When Fe₂NiSiO₆ (Pna2₁) is calculated with r2SCAN+U, the energy of formation is -2.0 eV/atom.
We ran r2SCAN+rVV10 on Be₈MgC₃N₂ (P-3m1) and found that its energy of formation is -0.6 eV/atom.
When hafnium oxide (Hf₃O₄) (P-1) is calculated with r²SCAN, the energy of formation is -3.2 eV/atom.
When intermetallic Ti₂AuGa (Pmmn) is calculated with r²SCAN, the energy of formation is -0.5 eV/atom.